First-principles data

compound	system	method	remark	saddle-point energy relative to the isolated reactants [eV]	energy barrier with respect to the adsorbed state [eV]
amorphous SiO2 surface with an OH density of 4.1 nm⁻²	reaction O-H* + Hf(NMe2)4 → O-Hf(NMe2)3* + HNMe2 (Hf(NMe2)4 = tetrakis(dimethylamido)hafnium) at a full inhibitor layer of dichlorodimethylsilane (bound by SiMe2Cl2 + H* → SiC2H6Cl* + HCl; 2.8 per nm²), lateral cell area: 1.45 nm²	rev-vdW-DF2//r2SCAN+rVV10	not checked against measurements; from a constrained structure, not a true saddle; one patch of a glass that a learned potential made; the slab has a lower form	-0.31	0.30